Simulation summary

V2Cs2Br5Cl (Amm2); r2SCAN meta-GGA (remark: not the ground state); magnetic moment: 0.6 μB per atom
CoNiB (Fmmm); GGA-PBEsol; magnetic moment: 0.2 μB per atom
1T-VSe2, (0001) plane strained biaxially by +0.8%; MN15-L; magnetic moment: 0.3 μB per atom
InMnAgS3 (P1); N12; magnetic moment: 0.0 μB per atom
WRuO5 (I4mm); optB88-vdW+U; magnetic moment: 0.1 μB per atom
LiReCl6 (C2/m); HISS; magnetic moment: 0.2 μB per atom
antiperovskite PdCo3N; r2SCAN meta-GGA; magnetic moment: 1.1 μB per atom
ZnAlGa2Fe8 (P-1); PBEsol+SOC; magnetic moment: 1.5 μB per atom
L10 PtNi; r2SCAN meta-GGA; magnetic moment: 0.6 μB per atom; vs experiment: PtNi (disordered, Fm-3m): saturation moment per atom = 0.25 μB (disordered, vibrating sample magnetometer)
NiCu2ScB (P4/mmm), with the lattice vectors of ScIr2NiB; DFT-LDA; magnetic moment: 0.0 μB per atom
Pt2Co (C2/m); GGA-PBEsol; magnetic moment: 0.9 μB per atom
AlNi2 (Fd-3m), with the lattice vectors of Ni2In; r2SCAN meta-GGA; magnetic moment: 0.2 μB per atom
zinc-blende MnO; GGA-PBEsol; magnetic moment: 2.4 μB per atom
MnHfF6 (Fm-3m); DD-r2SCANH; magnetic moment: 0.6 μB per atom
Ti2Cd (P63/mmc); OFR2; magnetic moment: 0.7 μB per atom
Al3PdTi2 (R-3m); PBEsol+SOC; magnetic moment: 0.3 μB per atom
MnY2Zn3 (P4/mmm); r2SCAN meta-GGA; magnetic moment: 0.6 μB per atom
CoFe2 (Cmmm); r2SCAN meta-GGA; magnetic moment: 2.4 μB per atom
LiMn2IO6 (R3); WC; magnetic moment: 0.2 μB per atom
Er3As2S (P-3m1), with the lattice vectors of Sc3As2S; GGA-PBEsol; magnetic moment: 1.3 μB per atom
Hf2VS2Se4 (P3m1), on the lattice of Hf2ZrS2Se4; rVV10; magnetic moment: 0.1 μB per atom
Mn3BeO6 (R3); HSE06 hybrid DFT; magnetic moment: 0.1 μB per atom
GdKTe2 (R-3m), +1.6% uniaxial strain parallel to [0001]; LDA+U; magnetic moment: 1.8 μB per atom
CrRh4 (I4/m); MGGAC; magnetic moment: 0.3 μB per atom
TiReS3Se (P3m1); optB88-vdW; magnetic moment: 0.1 μB per atom
PtNi2Ga (P4/mmm); r2SCAN+SOC; magnetic moment: 0.2 μB per atom
MnBeZn2O4 (I-42m), -2.4% uniaxial strain along [110]; r2SCAN+rVV10; magnetic moment: 0.6 μB per atom
TiCr3N4 (Pm-3m); BEEF-vdW (remark: not the ground state); magnetic moment: 1.0 μB per atom
Ru3HfN4 (Pm-3m); r2SCAN meta-GGA; magnetic moment: 0.4 μB per atom
VZrSe2Te2 (P3m1); rSCAN; magnetic moment: 0.2 μB per atom
Au5Fe (Cmmm), with the lattice vectors of PdAu5; DFT-LDA; magnetic moment: 0.5 μB per atom
FeMnGdSi2 (I-4m2); GGA-PBEsol; magnetic moment: 1.9 μB per atom